hafnium disulfide, two-dimensional (2D) nanosheet by HISS → EA 4.89 eV
Ti3Co5 [Pbam], neutral H interstitial, 32-atom cell, Ti-rich by r²SCAN+rVV10 (remark: doubtful: it includes the strain energy of another functional's geometry) → E_form -0.09 eV